DFT results

1. BaMg₂Sb₂ (0001)/BaSiO₃ (001): r²SCAN+rVV10 with HSE06 band edges band offset VBM(BaMg₂Sb₂) − VBM(BaSiO₃) 4.59 eV, band offset CBM(BaMg₂Sb₂) − CBM(BaSiO₃) -0.70 eV
2. ScCl₃ (0001)/Ge₂Sb₂Te₅ (0001): r²SCAN+rVV10 with HSE06 band edges band offset VBM(ScCl₃) − VBM(Ge₂Sb₂Te₅) -4.24 eV, band offset CBM(ScCl₃) − CBM(Ge₂Sb₂Te₅) 0.58 eV
3. Fm-3m K2Te(110) on I4/mmm BaO2(001): r²SCAN+rVV10 with HSE06 band edges band offset VBM(K₂Te) − VBM(BaO₂) 1.15 eV, band offset CBM(K₂Te) − CBM(BaO₂) 0.07 eV
4. cubic CuI (110)/cubic CdSe (110): r²SCAN+rVV10 with HSE06 band edges (remark: not checked against measurements) band offset VBM(CuI) − VBM(CdSe) 0.70 eV, band offset CBM(CuI) − CBM(CdSe) 1.86 eV